Computed values

According to r²SCAN-D4/SMD//B3LYP-D4, the aqueous cleavage of the Si-C bond of Si(OH)2-CH2 in the ring Si(OH)2CH2(SiH2CH2)2 (a cluster model of SiC or SiCO) by HF (3 extra explicit H2O, [etchant] = 1 M, associative pathway) (remark: this method missed its lab check; a lower path may exist) has a Gibbs free energy barrier at 25 °C (largest rise from the reactants or any preceding minimum) of 156.9 kJ mol⁻¹ and a log10 of the Eyring rate constant per bond (s⁻¹) at 25 °C and 1 M etchant of -14.7.

At the ωB97M-V/C-PCM//B3LYP-D4 level, the aqueous oxidation of the Si-Si bond of Si(OSiH3)(SiH3)(OH)-SiH3 (a cluster model of silicon with oxygen) by peracetic acid (1 M etchant, 3 extra explicit solvent waters, competing path to the lowest found, oxidation in multiple steps) (remark: this method missed its lab check) shows a Gibbs free energy barrier at 25 °C (largest rise from the reactants or any preceding minimum) of 89.8 kJ mol⁻¹.

At the LC-ωPBE-D3(BJ)/SMD//B3LYP-D4 level, acid hydrolysis of the Si-C bond of SiF3-C6H5 by H3O⁺ in water (cluster model of an as-deposited or plasma-treated low-k film) (3 additional explicit waters, etchant concentration 1 mol/L, associative mechanism, alternative to the lowest-energy path located) (remark: this method missed its lab check; probably too high, as the hydronium must stay beside the bond) shows a Gibbs free energy barrier at 25 °C (largest rise from the reactants or any preceding minimum) of 153.7 kJ mol⁻¹.

At the ωB97M-V/C-PCM//B3LYP-D4 level, the aqueous oxidation of the Si-H bond of Si-H on the dimer of a nine-atom cage cut from Si(100) and capped with H (a cluster model of silicon) by ClO⁻ (3 further explicit waters, etchant at 1 mol/L, an alternative to the lowest path found, one-step oxidation) (remark: this method missed its lab check; only the oxidant's O transfer was searched, and its Cl transfer may be much faster) shows a Gibbs free energy barrier at 25 °C (largest rise from the reactants or any preceding minimum) of 88.2 kJ mol⁻¹.